KCd2F5 (space group Immm); PET-MAD-S 1.6 (machine-learned potential); average volume per atom 15 A^3/atom
VCuZn2 (space group #123); PET-OMat-S (machine-learned potential) (remark: not the ground state); incompressibility 114 GPa
MgPd3Cu2 (space group #164), +3% (10-10) biaxial strain; PBEsol; elastic strain energy 16.49 meV/atom; average in-plane normal stress (+ tensile, − compressive) 6.181 GPa
Y6In2CN (space group #123); LDA; density of states within about 0.2 eV of the Fermi energy 0.339 states/eV per atom
Rn (space group #229), P = 1.5 GPa; B1WC; theoretical band gap 5.7 eV
Hf2VS2Se4 (space group Cm), +2% biaxial strain in the (001) plane, other dimensions held; r2SCAN+D3(BJ); density of states within about 0.2 eV of the Fermi energy 0.296 states/eV per atom; electron spin polarization in an energy window around EF 75.23 %; largest atomic spin magnetic moment 1.372 Bohr magnetons; elastic strain energy 6.484 meV/atom; average in-plane normal stress (+ tensile, − compressive) 2.454 GPa
Co2PtNi3 (space group #166); PBEsol; length of lattice vector a 5.029 Å; c-axis lattice parameter 18.52 Å; density 12.01 g cm⁻³; mean nearest-neighbor separation 2.475 Å
LaCoAs (space group I41md); OFR2; E_f -0.9 eV/atom